First-principles data

[PBE] HgZnSe2 (P3m1), Cd substituting for Zn (site 2 of 2), 1 in 8: a = 4.256 Å, c = 14.04 Å, average bond length at the dopant site (4 nearest neighbors) = 2.681 Å, lattice volume change on a per-atom basis = 1.446 %
[SevenNet-l3i5+D3(BJ) (machine-learned potential)] BaCl2F2Sr (Imma): heat of formation = -3.42 eV atom⁻¹
[MACE-MPA-0 (machine-learned potential)] TaZrN (P31m): heat of formation = -1.05 eV atom⁻¹
[PBE] PtRu2 (Immm), (010) facet, 5.7 Å film: surface energy per unit area = 2.78 J/m2
[PBE] B2 HfRu (Pm-3m), (110) facet, 6.8 Å film (remark: doubtful: it includes the strain energy of another functional's geometry): surface energy per unit area = 2.37 J/m2
[r2SCAN0] Se8Sn3Ti (P-3m1), neutral Se vacancy (site 1 of 4), 36-atom cell: calculated maximum bandgap in the neighbourhood of the Fermi energy = 1.376 eV, calculated highest occupied to lowest unoccupied eigenvalue gap = 1.376 eV
[PBEsol] Co2FeP2W (Pmn2_1), (100) facet, 7.2 Å film: electronic density of states near the Fermi level (within about 0.2 eV) = 1.024 states/eV per atom, spin polarisation of the electronic states near the Fermi level = -17.65 %, maximum atom-resolved spin moment = 1.672 μB
[PET-OMat-S (machine-learned potential)] L12 Fe3Ga, (111) facet, 8.3 Å film: surface energy per unit area = 1.82 J/m2